Simulation summary

GaN(0001) with H background coverage around the reaction site, reaction NH2* + H* → NH3(g) (recombinative desorption) at two neighbouring top atoms (Ga-NH2 and Ga-H), 0.75 ML H coverage, 1.05 nm² surface cell / transition-state theory on r2SCAN+rVV10 (remark: this method missed its lab check on barriers; the products lie above the transition state; the surface rearranged as it relaxed) / log10 k (k in s⁻¹) at 700 °C 5.7 / log10 k (k in s⁻¹) at 900 °C 7.1 / log10 k (k in s⁻¹) at 1100 °C 8.1
α-cristobalite SiO2(101) with 4.9 single Si-OH groups per nm², reaction O-Hf(OMe)3* → O-HfH(OMe)2* + H2C=O (β-hydride elimination; following O-H* + Hf(OMe)4 → O-Hf(OMe)3* + MeOH; the grafted Hf is bonded to one O and one OH of the surface), surface cell area 1.63 nm² / transition-state theory on HSE06-D3(BJ)//r2SCAN+rVV10 (remark: not checked against measurements; the products lie above the transition state; the saddle may be that of another motion) / log10 k (k in s⁻¹) at 100 °C -20.2 / log10 k (k in s⁻¹) at 200 °C -13.2 / log10 k (k in s⁻¹) at 300 °C -8.7 / log10 k (k in s⁻¹) at 400 °C -5.5
Si(110) surface with its remaining dangling bonds terminated by H, reaction Si3H8(g) → Si2H5* + SiH3* (dissociative adsorption) at two top atoms that surface each other across a trough (bare Si and bare Si), surface cell area 1.25 nm² / transition-state theory on rev-vdW-DF2//r2SCAN+rVV10 (remark: r2SCAN+rVV10 missed its lab check on barriers) / log10 of the rate constant in s⁻¹ from the adsorbed state at 400 °C 9.5 / log10 of the rate constant in s⁻¹ from the adsorbed state at 600 °C 10.3 / log10 of the rate constant in s⁻¹ from the adsorbed state at 800 °C 10.8 / log10 of the rate constant in s⁻¹ from the adsorbed state at 1000 °C 11.2
(0001)-oriented α-Al2O3 with a hydroxylated surface, 15.3 bridge-bonded OH per nm², reaction O-H* + Zr(NEtMe)4 → O-Zr(NEtMe)3* + HNEtMe (first ligand exchange), surface cell area 1.37 nm² / transition-state theory on ωB97M-V//r2SCAN+rVV10 (remark: r2SCAN+rVV10 missed its lab check on barriers) / log10 of the rate constant in s⁻¹ from the adsorbed state at 100 °C 6.7 / log10 of the rate constant in s⁻¹ from the adsorbed state at 200 °C 8.0 / log10 of the rate constant in s⁻¹ from the adsorbed state at 300 °C 8.7 / log10 of the rate constant in s⁻¹ from the adsorbed state at 400 °C 9.3
H-terminated Ge(111) with one H per top-layer Ge atom, reaction Ge-H* + HfCl4 → Ge-HfCl3* + HCl (ligand exchange on a hydrogen-ended surface), surface cell area 1.25 nm² / transition-state theory on r2SCAN+rVV10 (remark: not checked against measurements) / log10 of the rate constant in s⁻¹ from the adsorbed state at 300 °C -2.4 / log10 of the rate constant in s⁻¹ from the adsorbed state at 400 °C -0.1
Si(110) surface with its remaining dangling bonds terminated by H, reaction SiH4(g) → SiH3* + H* (dissociative adsorption; SiH3 goes to the Ge atom and H to the Si atom) at two bonded surface atoms (bare Si and bare Ge), surface cell area 1.25 nm² / transition-state theory on HSE06-D3(BJ)//r2SCAN+rVV10 with a CCSD(T) cluster correction (remark: r2SCAN+rVV10 missed its lab check on barriers) / log10 of the rate constant in s⁻¹ from the adsorbed state at 800 °C 9.2
β-Si3N4(0001) with 6.0 NH2 and 6.0 NH per nm², reaction N-H* + Mo(NtBu)2(NMe2)2 → N-Mo(NtBu)2(NMe2)* + HNMe2 (first ligand exchange), 1.50 nm² cell / transition-state theory on r2SCAN+rVV10 (remark: this method missed its lab check on barriers) / log10 of the rate constant in s⁻¹ from the adsorbed state at 100 °C 2.3 / log10 of the rate constant in s⁻¹ from the adsorbed state at 200 °C 4.4 / log10 of the rate constant in s⁻¹ from the adsorbed state at 300 °C 5.8 / log10 of the rate constant in s⁻¹ from the adsorbed state at 400 °C 6.7
bare (110) face of GaP, reaction Al(CH3)3(g) → Al(CH3)2* + CH3* (dissociative adsorption; Al(CH3)2 goes to the P atom and CH3 to the Ga atom) at two bonded surface atoms (bare Ga and bare P), 1.25 nm² surface cell / transition-state theory on r2SCAN+rVV10 (remark: this method missed its lab check on barriers) / log10 of the rate constant (s⁻¹) for reaction from the adsorbed state at 400 °C 12.0 / log10 of the rate constant (s⁻¹) for reaction from the adsorbed state at 550 °C 12.2 / log10 of the rate constant (s⁻¹) for reaction from the adsorbed state at 700 °C 12.3